First-principles data

Calculations on GeSi₂ in P2/m with TASK yield a calculated E_gap of 0.9 eV.
Calculations on InAlO₃ in R3m (under an applied pressure of 12 GPa) with HSE06 yield a calculated E_gap of 4.3 eV.
With HSE06, we obtain for Nb₂MnRu in Fm-3m a calculated E_gap of 0.0 eV.
Calculations on InAl₅P₄As₂ in P3m1 with evGW0@r2SCAN yield a calculated E_gap of 1.3 eV.